Simulation summary

[MACE-MPA-0 (machine-learned potential)] Y₃ScB₈ (P6/mmm, hexagonal): ΘD (elastic) = 786.1 K
[DFT-PBEsol] Na₃LiCl₄ (Pm3̄m, cubic): ΘD (elastic) = 331.4 K
[DFT-PBEsol] Li2TaNbO6 (R-3): ΘD (elastic) = 609.6 K
[PET-OMAD-S (machine-learned potential)] In₂B₃N₅ (Imm2, orthorhombic): ΘD (elastic) = 704.0 K